Simulation summary

| Formula | Case | Method | Remark | Result |
|---|---|---|---|---|
| amorphous In-Zn oxide (In:Zn = 1:2) | O atom (bonded to 2 In and 2 Zn at 1.93 to 2.35 Å), defect-free, quenched sample 3 | r2SCAN with semicore states | such values missed their lab check; a learned potential made the glass | NQCC C_Q for ¹⁷O 1.58 MHz |
| amorphous In-Ga-Zn oxide (In:Ga:Zn = 5:1:6) | O atom (bonded to 1 Ga and 3 Zn; to 1 Ga and 2 Zn without the defect; 3.16 Å from the defect) at interstitial H (charge -1; as H on metal; nearest metals Zn at 1.6 Å, In at 2.6 Å, Zn at 2.7 Å, Ga at 3.1 Å and Zn at 3.1 Å) | LAK on r2SCAN geometries | such values missed their lab check; a learned potential made the glass; usually not the lowest form at this charge; includes a lasting rearrangement of the glass | NQCC C_Q for ¹⁷O 2.87 MHz |
| Ga2O3 in the amorphous phase | O atom (bonded to 3 Ga; 2.50 Å from the defect) at an O vacancy with one H 2.4 Å away (charge -1; as H on metal; the missing O was bonded to 4 Ga; the metals nearest to the vacant site are Ga at 1.2 Å, Ga at 1.5 Å, Ga at 3.2 Å, Ga at 3.4 Å and Ga at 3.4 Å) | LAK on r2SCAN geometries | such values missed their lab check; a learned potential made the glass; metals trap two of the electrons | NQCC C_Q for ¹⁷O 5.48 MHz |
| amorphous In-Ga-Zn oxide (In:Ga:Zn = 3:1:1) | O atom (bonded to 4 In; 3.45 Å from the defect) at an O vacancy (charge 0; the missing O was bonded to 2 In and 2 Zn; nearest metals Zn at 1.4 Å, Zn at 1.5 Å, In at 2.4 Å, In at 2.6 Å and Zn at 3.6 Å) | LAK on r2SCAN geometries | such values missed their lab check; a learned potential made the glass | NQCC C_Q for ¹⁷O 3.50 MHz |
| amorphous In-Ga oxide (In:Ga = 2:1) | O atom (bonded to 2 In and 1 Ga; 2.63 Å from the defect) at an O vacancy holding one H (charge -1; as H on metal; the missing O was bonded to 4 In; nearest metals In at 2.0 Å, In at 2.2 Å, In at 2.4 Å, In at 2.6 Å and Ga at 3.4 Å) | HSE06 on r2SCAN geometries | such values missed their lab check; a learned potential made the glass; it may ionize in a larger cell; metals trap two of the electrons, and in HSE06 such forms are almost never as stable as charge +1; includes a lasting rearrangement of the glass | NQCC C_Q for ¹⁷O 4.75 MHz |
| amorphous In-Ga-Zn oxide (In:Ga:Zn = 4:1:1) | O atom (bonded to 1 In, 1 Ga and 1 Zn; to 2 In, 1 Ga and 1 Zn without the defect; 1.93 Å from the defect) at an O vacancy with one H 3.2 Å away (charge -1; as H on metal; the missing O was bonded to 2 In, 1 Ga and 1 Zn; the metals nearest to the vacant site are Ga at 1.5 Å, In at 1.9 Å, In at 2.1 Å, Ga at 3.7 Å and In at 3.8 Å) | LAK on r2SCAN geometries | such values missed their lab check; a learned potential made the glass; it may ionize in a larger cell; metals trap two of the electrons, and in HSE06 such forms are almost never as stable as charge +1; includes a lasting rearrangement of the glass | NQCC C_Q for ¹⁷O 5.40 MHz |
| amorphous InZnO_x (In/Zn = 5/1) | O atom (bonded to 3 In; 3.28 Å from the defect) at an O vacancy holding one H (charge +1; as H on metal; the missing O was bonded to 4 In; nearest metals In at 2.0 Å, In at 2.4 Å, In at 2.5 Å, In at 2.7 Å and Zn at 3.1 Å) | HSE06 on r2SCAN geometries | such values missed their lab check; a learned potential made the glass | NQCC C_Q for ¹⁷O 5.28 MHz |
| amorphous GaZnO_x (Ga/Zn = 2/1) | O atom (bonded to 1 Ga and 3 Zn; to 1 Ga and 2 Zn without the defect; 3.43 Å from the defect) at interstitial H (charge -1; as H on metal; nearest metals Ga at 1.6 Å, Zn at 2.1 Å, Ga at 2.3 Å, Ga at 2.9 Å and Ga at 3.1 Å) | r²SCAN | such values missed their lab check; a learned potential made the glass; usually not the lowest form at this charge; includes a lasting rearrangement of the glass; the sign means little, as η is near 1 | NQCC C_Q for ¹⁷O 3.32 MHz; quadrupolar asymmetry 0.92 |
| amorphous In-Ga-Zn oxide (In:Ga:Zn = 2:3:1) | O atom (bonded to 1 In and 2 Ga; to 1 In, 1 Ga and 1 Zn without the defect; 3.20 Å from the defect) at interstitial H (charge +1; as a hydroxyl; nearest metals Ga at 2.5 Å, In at 2.6 Å, Zn at 2.7 Å, In at 2.8 Å and Ga at 2.8 Å) | HSE06 on r2SCAN geometries | such values missed their lab check; a learned potential made the glass | NQCC C_Q for ¹⁷O 3.92 MHz |
| amorphous In-Ga-Zn-O (In:Ga:Zn = 3:2:1) | O atom (bonded to 1 In, 1 Ga and 1 Zn; 3.66 Å from the defect) at an O vacancy holding one H (charge -1; as H on metal; the missing O was bonded to 3 In; nearest metals In at 1.9 Å, In at 2.0 Å, In at 2.4 Å, In at 3.0 Å and Ga at 3.5 Å) | LAK on r2SCAN geometries | such values missed their lab check; a learned potential made the glass; metals trap two of the electrons, and in HSE06 such forms are almost never as stable as charge +1 | NQCC C_Q for ¹⁷O 5.55 MHz |
| amorphous In-Ga-Zn-O (In:Ga:Zn = 1:3:2) | O atom (bonded to 2 Ga and 1 Zn; 2.63 Å from the defect) at interstitial H (charge -1; as H on metal; nearest metals Zn at 1.8 Å, In at 2.0 Å, Zn at 2.6 Å, Ga at 2.8 Å and Ga at 2.9 Å) | r²SCAN | such values missed their lab check; a learned potential made the glass; usually not the lowest form at this charge | NQCC C_Q for ¹⁷O 5.12 MHz; quadrupolar asymmetry 0.23 |
| amorphous In-Ga oxide (In:Ga = 1:5) | O atom (bonded to 1 In and 2 Ga at 1.80 to 2.46 Å), defect-free, quenched sample 6 | LAK on r2SCAN geometries | such values missed their lab check; a learned potential made the glass | NQCC C_Q for ¹⁷O -4.47 MHz |
| amorphous GaZnO_x (Ga/Zn = 5/1) | O atom (bonded to 3 Ga; 3.20 Å from the defect) at an O vacancy with one H 2.4 Å away (charge -1; as H on metal; the missing O was bonded to 2 Ga and 1 Zn; the metals nearest to the vacant site are Ga at 1.5 Å, Zn at 1.7 Å, Ga at 2.1 Å, Ga at 2.6 Å and Ga at 2.9 Å) | HSE06 on r2SCAN geometries | such values missed their lab check; a learned potential made the glass; metals trap two of the electrons; the sign means little, as η is near 1 | NQCC C_Q for ¹⁷O 4.65 MHz |
| amorphous Ga-Zn oxide (Ga:Zn = 1:5) | O atom (bonded to 4 Zn; 3.88 Å from the defect) at interstitial H (charge -1; as a hydroxyl; nearest metals Zn at 2.4 Å, Ga at 2.4 Å, Zn at 2.5 Å, Zn at 2.7 Å and Zn at 2.7 Å) | r²SCAN | such values missed their lab check; a learned potential made the glass; metals trap two of the electrons, and in HSE06 such forms are almost never as stable as charge +1; includes a lasting rearrangement of the glass | NQCC C_Q for ¹⁷O 1.61 MHz; quadrupolar asymmetry 0.64 |
| amorphous GaZnO_x (Ga/Zn = 1/1) | O atom (bonded to 2 Ga and 1 Zn; 2.98 Å from the defect) at an O vacancy holding two H (charge +2; as one H on metal and a hydroxyl; the missing O was bonded to 1 Ga and 2 Zn; nearest metals Ga at 1.7 Å, Zn at 2.1 Å, Zn at 2.1 Å, Zn at 2.9 Å and Zn at 3.8 Å) | LAK on r2SCAN geometries | such values missed their lab check; a learned potential made the glass | NQCC C_Q for ¹⁷O 4.47 MHz |
| amorphous In-Ga-Zn-O (In:Ga:Zn = 1:1:4) | O atom (neighbours Ga at 1.87 Å (which has 4 O), Zn at 1.94 Å (4 O), In at 2.13 Å (5 O); 2.86 Å from the defect) at an O vacancy (charge +2; the missing O was bonded to 1 In and 2 Zn; nearest metals Zn at 1.9 Å, Zn at 2.2 Å, Zn at 2.6 Å, In at 3.0 Å and In at 3.4 Å) | r²SCAN | such values missed their lab check; a learned potential made the glass | NQCC C_Q for ¹⁷O 4.08 MHz; quadrupolar asymmetry 0.23 |
| amorphous InGaO_x (In/Ga = 3/1) | O atom (bonded to 4 In at 2.19 to 2.34 Å), defect-free, quenched sample 5 | r2SCAN with semicore states | such values missed their lab check; a learned potential made the glass | NQCC C_Q for ¹⁷O 3.53 MHz |
| amorphous In-Zn oxide (In:Zn = 2:1) | O atom (bonded to 3 In; 3.63 Å from the defect) at an O vacancy (charge +2; the missing O was bonded to 3 In; nearest metals In at 2.0 Å, In at 2.5 Å, In at 3.4 Å, In at 3.5 Å and In at 3.7 Å) | LAK on r2SCAN geometries | such values missed their lab check; a learned potential made the glass | NQCC C_Q for ¹⁷O 4.56 MHz |
| amorphous In-Ga-Zn-O (In:Ga:Zn = 1:1:2) | O atom (bonded to 2 Ga and 1 Zn; 2.81 Å from the defect) at an O vacancy holding one H (charge +1; as H on metal; the missing O was bonded to 1 Ga and 2 Zn; nearest metals Ga at 1.9 Å, Zn at 1.9 Å, Zn at 2.5 Å, Ga at 3.3 Å and Zn at 3.4 Å) | r²SCAN | such values missed their lab check; a learned potential made the glass | NQCC C_Q for ¹⁷O 5.22 MHz; quadrupolar asymmetry 0.20 |
| amorphous In-Ga-Zn oxide (In:Ga:Zn = 2:1:1) | O atom (bonded to 2 In and 2 Zn at 1.89 to 2.33 Å), defect-free, quenched sample 8 | r2SCAN with semicore states | such values missed their lab check; a learned potential made the glass | NQCC C_Q for ¹⁷O 3.54 MHz |
| amorphous In-Ga oxide (In:Ga = 1:1) | O atom (bonded to 1 In and 2 Ga; 2.36 Å from the defect) at an O vacancy with one H 2.1 Å away (charge -1; as H on metal; the missing O was bonded to 1 In and 2 Ga; the metals nearest to the vacant site are Ga at 1.4 Å, In at 1.7 Å, Ga at 2.5 Å, Ga at 3.4 Å and Ga at 3.4 Å) | r²SCAN | such values missed their lab check; a learned potential made the glass; the structure isn't a minimum in HSE06; metals trap two of the electrons, and in HSE06 such forms are almost never as stable as charge +1 | NQCC C_Q for ¹⁷O 4.19 MHz; quadrupolar asymmetry 0.81 |
| amorphous In-Ga-Zn-O (In:Ga:Zn = 2:1:2) | O atom (bonded to 3 In and 1 Zn; 3.89 Å from the defect) at an O vacancy (charge +2; the missing O was bonded to 1 In, 1 Ga and 1 Zn; nearest metals Ga at 1.9 Å, Zn at 2.0 Å, In at 2.6 Å, Ga at 3.3 Å and Ga at 3.3 Å) | HSE06 on r2SCAN geometries | such values missed their lab check; a learned potential made the glass; includes a lasting rearrangement of the glass; the sign means little, as η is near 1 | NQCC C_Q for ¹⁷O 3.24 MHz |
| amorphous GaZnO_x (Ga/Zn = 1/2) | O atom (bonded to 1 Ga and 3 Zn; 2.83 Å from the defect) at an O vacancy with one H 3.9 Å away (charge -1; as H on metal; the missing O was bonded to 1 Ga and 3 Zn; the metals nearest to the vacant site are Zn at 1.5 Å, Zn at 1.6 Å, Zn at 1.8 Å, Zn at 2.0 Å and Zn at 3.3 Å) | r²SCAN | such values missed their lab check; a learned potential made the glass; metals trap two of the electrons, and in HSE06 such forms are almost never as stable as charge +1 | NQCC C_Q for ¹⁷O -1.64 MHz; quadrupolar asymmetry 0.12 |
| amorphous In-Ga-Zn-O (In:Ga:Zn = 1:4:1) | O atom (bonded to 2 In and 1 Ga at 1.83 to 2.14 Å), defect-free, quenched sample 7 | r2SCAN with semicore states | such values missed their lab check; a learned potential made the glass | NQCC C_Q for ¹⁷O 5.50 MHz |
| amorphous In2O3 | O atom (bonded to 4 In; to 3 In without the defect; 3.76 Å from the defect) at interstitial H (charge -1; as a hydroxyl; nearest metals In at 2.5 Å, In at 2.6 Å, In at 2.7 Å, In at 2.8 Å and In at 2.9 Å) | HSE06 on r2SCAN geometries | such values missed their lab check; a learned potential made the glass; it may ionize in a larger cell; metals trap two of the electrons, and in HSE06 such forms are almost never as stable as charge +1; includes a lasting rearrangement of the glass | NQCC C_Q for ¹⁷O 3.24 MHz |
| amorphous In-Ga-Zn-O (In:Ga:Zn = 10:1:1) | O atom (bonded to 3 In; to 4 In without the defect; 2.48 Å from the defect) at interstitial H (charge -1; as H on metal; nearest metals In at 1.9 Å, In at 2.1 Å, Ga at 2.3 Å, Ga at 2.6 Å and In at 2.8 Å) | HSE06 on r2SCAN geometries | such values missed their lab check; a learned potential made the glass; usually not the lowest form at this charge | NQCC C_Q for ¹⁷O 4.84 MHz |
| amorphous InGaO_x (In/Ga = 1/2) | O atom (bonded to 1 In and 2 Ga; 3.21 Å from the defect) at an O vacancy (charge +2; the missing O was bonded to 2 Ga; nearest metals Ga at 2.2 Å, Ga at 2.7 Å, Ga at 2.9 Å, In at 3.4 Å and In at 3.5 Å) | LAK on r2SCAN geometries | such values missed their lab check; a learned potential made the glass | NQCC C_Q for ¹⁷O 5.21 MHz |
| amorphous InGaZnO4 of low density (5.24 g/cm³) | O atom (bonded to 3 In and 1 Zn; to 2 In and 2 Zn without the defect; 2.54 Å from the defect) at an O vacancy with one H 4.2 Å away (charge -1; as H on metal; the missing O was bonded to 2 In and 1 Zn; the metals nearest to the vacant site are In at 1.6 Å, In at 1.8 Å, Zn at 2.2 Å, Zn at 2.6 Å and In at 3.4 Å) | HSE06 on r2SCAN geometries | such values missed their lab check; a learned potential made the glass; metals trap two of the electrons, and in HSE06 such forms are almost never as stable as charge +1 | NQCC C_Q for ¹⁷O 1.91 MHz |
| amorphous In-Ga-Zn-O (In:Ga:Zn = 1:2:1) | O atom (bonded to 1 In and 3 Ga; 3.21 Å from the defect) at interstitial H (charge -1; as a hydroxyl; nearest metals Ga at 2.5 Å, Ga at 2.5 Å, Ga at 2.8 Å, In at 2.8 Å and In at 3.0 Å) | r²SCAN | such values missed their lab check; a learned potential made the glass; it may ionize in a larger cell; metals trap two of the electrons, and in HSE06 such forms are almost never as stable as charge +1; includes a lasting rearrangement of the glass | NQCC C_Q for ¹⁷O 3.02 MHz; quadrupolar asymmetry 0.68 |
| amorphous In-Ga-Zn-O (In:Ga:Zn = 2:1:3) | O atom (bonded to 1 In, 1 Ga and 2 Zn; 2.88 Å from the defect) at an O vacancy holding one H (charge -1; as H on metal; the missing O was bonded to 2 In and 1 Ga; nearest metals In at 1.9 Å, Ga at 1.9 Å, In at 2.4 Å, Zn at 2.6 Å and Zn at 3.3 Å) | r²SCAN | such values missed their lab check; a learned potential made the glass; it may ionize in a larger cell; metals trap two of the electrons, and in HSE06 such forms are almost never as stable as charge +1; the sign means little, as η is near 1 | NQCC C_Q for ¹⁷O -2.52 MHz; quadrupolar asymmetry 0.90 |